Computed values

Q: What does TASK give for N on O's site near the interface of amorphous HfO2 on amorphous In2O3 (0.6 Å into the amorphous In2O3 from interface 1) (remark: one site in one model; the glass itself may hold the carrier; includes a wider rearrangement of the stack; a lower state of another sort isn't counted; the same calculation in HSE06 missed its lab check)?
A: The +5/+2 trap level above the valence band edge of amorphous In2O3 is 1.42 eV.